Calculated properties

## triclinic LiGaMo$_{2}$O$_{8}$ in P$\bar{1}$
r2SCAN results
bulk modulus B: 47.7 GPa

## trigonal CaMg(SO$_{4}$)$_{2}$ in P$\bar{3}$m1
r2SCAN results
bulk modulus B: 78.8 GPa

## cubic Y$_{5}$Mg$_{24}$ in I$\bar{4}$3m
r2SCAN results
bulk modulus B: 41.2 GPa

## orthorhombic BaGaON in Pca2$_{1}$
r2SCAN results
bulk modulus B: 92.3 GPa

## TiTaCo in Fmmm
r2SCAN results
bulk modulus B: 181 GPa

## monoclinic AgVO$_{2}$F$_{2}$ in P2$_{1}$/m
r2SCAN results
bulk modulus B: 49.5 GPa

## monoclinic BiIn$_{2}$AlSe$_{6}$ in C2/c
r²SCAN+rVV10 results
bulk modulus B: 13.3 GPa

## Hf3Cu4 in I4/mmm
r2SCAN results
bulk modulus B: 140 GPa

## triclinic TbWO$_{4}$Br in P$\bar{1}$
r2SCAN results
bulk modulus B: 46.5 GPa

## brannerite-type CdV$_{2}$O$_{6}$ in C2/m
r2SCAN results
bulk modulus B: 70.1 GPa

## Zr2IrGa3 in P63/mmc
r2SCAN results
bulk modulus B: 144 GPa

## rhombohedral LiTaO$_{3}$ in R3m
r2SCAN results
bulk modulus B: 170 GPa
experiment: LiTaO3 (R3c): bulk modulus = 124.6 GPa (single crystal, 298 K, constant E, Reuss value from measured single-crystal elastic constants)